Calculated properties

- amorphous ternary oxide containing gallium and zinc in a mole ratio of 2 to 1, O atom (bonded to 2 Ga and 2 Zn; 3.68 Å from the defect) at an O vacancy holding one H (charge +1; as H on metal; the missing O was bonded to 2 Ga and 1 Zn; nearest metals Zn at 1.9 Å, Ga at 2.0 Å, Ga at 2.5 Å, Ga at 3.1 Å and Ga at 3.2 Å): LAK on r2SCAN geometries (remark: such values missed their lab check; a learned potential made the glass) quadrupole coupling C_Q of ¹⁷O 1.56 MHz
- hydroxylated alpha-Al₂O₃(0001) with 5.1 singly coordinated (terminal) OH and 5.1 bridging OH per nm², reaction O-H* + SiH(NMe2)3 → O-SiH(NMe2)2* + HNMe2 (first ligand exchange), 1.37 nm² cell: r2SCAN+rVV10 (remark: this method missed its lab check on barriers; a lower path may exist) activation barrier (from the adsorbed state) 1.02 eV, transition-state energy (relative to the separated reactants) -0.07 eV, reverse barrier (from the adsorbed products) 1.52 eV, overall barrier (largest rise from any state to a later one, desorption included) 1.02 eV
- amorphous oxide with a metal composition of In:Ga:Zn = 10:1:1, O atom (neighbours In at 2.15 Å (which has 5 O), In at 2.23 Å (5 O), In at 2.29 Å (6 O), In at 2.33 Å (5 O)), defect-free, quenched sample 6: LAK ΔSCF on r2SCAN geometries (remark: not checked against measurements; a learned potential made the glass) core-level O 1s binding-energy shift (relative to its element's mean in the defect-free film) 0.14 eV
- monoclinic ZrO₂ (space group P2₁/c), Ti-for-Zr substitution paired with a N-for-O substitution, charge 0, spin 1/2, on the O site with 3 Zr at a mean 2.09 Å, about C1 symmetry: hybrid DFT (HSE06) (remark: this charge is never the stable one) net spin on all the N atoms 0.86 electrons, net spin on all the O atoms 0.17 electrons, net spin on all the Ti atoms -0.03 electrons, net spin on all the Zr atoms 0.00 electrons
- amorphous oxide with a metal composition of In:Ga:Zn = 1:2:1, O atom (bonded to 2 Ga and 1 Zn; 3.37 Å from the defect) at interstitial H (charge -1; as H on metal; nearest metals Ga at 1.5 Å, Zn at 2.3 Å, Ga at 3.1 Å, Ga at 3.2 Å and Ga at 3.2 Å): LAK on r2SCAN geometries (remark: such values missed their lab check; a learned potential made the glass; usually not the lowest form at this charge) quadrupole coupling C_Q of ¹⁷O -3.30 MHz
- amorphous Ga-Zn oxide (Ga:Zn = 5:1), O atom (bonded to 3 Ga; 2.74 Å from the defect) at interstitial H (charge +1; as a hydroxyl; nearest metals Ga at 2.3 Å, Ga at 2.4 Å, Ga at 2.7 Å, Ga at 2.9 Å and Ga at 3.1 Å): HSE06 on r2SCAN geometries (remark: such values missed their lab check; a learned potential made the glass) quadrupole coupling C_Q of ¹⁷O 5.46 MHz
- ZrC (space group Fm-3m), Mg migration by the vacancy mechanism, on Zr's site, paired with a vacancy of Zr: optB86b-vdW on r2SCAN geometries (remark: the same calculation in r2SCAN missed its lab check; a lower path may be missing) activation energy of diffusion at a fixed vacancy concentration 3.69 eV
- pristine anatase TiO₂(101), reaction AlMe2* → AlMe* + Me* (further dissociation; following AlMe3 → AlMe2* + Me*; the grafted Al is bonded to two O of the surface), 1.16 nm² cell: r2SCAN+rVV10 (remark: not checked against measurements) activation barrier 0.67 eV, reverse barrier 0.10 eV
- layered hexagonal (held flat) AlN with Ga on 16.7% of the cation sites and Y on 16.7% of the cation sites, stress-free, one quasi-random Al32Ga8Y8N48 cell: r2SCAN+rVV10 effective coordination number of Al 4.2, mean bond length of Al 1.956 Å, effective coordination number of Ga 4.1, mean bond length of Ga 2.000 Å, effective coordination number of Y 4.8, mean bond length of Y 2.218 Å
- NaCl-type Al₀.₇₅Sc₀.₂₅N with hafnium substituting for 4.17% of the cations and carbon for 4.17% of the anions, stress-free, one quasi-random Al34Sc12Hf2C2N46 cell: r2SCAN+rVV10 effective coordination number of N 5.8, mean bond length of N 2.090 Å, effective coordination number of C 5.8, mean bond length of C 2.111 Å
- ZnO:S (wurtzite, 4.17% of anion sites substituted), stress-free, Zn48O46S2 cell: HSE06 on r2SCAN+rVV10 geometries (remark: this method missed its lab check) calculated band gap (counting any defect levels) 2.48 eV
- Si transport along the coincidence interface of Cu(111) with β-Si₃N₄(0001), matched at 9:1 surface cells, rotated by 0°, Si3N4 strained by -0.3% and -0.3%: RPBE (remark: the same calculation in r2SCAN missed its lab check; an idealized interface) segregation energy from its most stable site in bulk Cu (negative if bound) -0.33 eV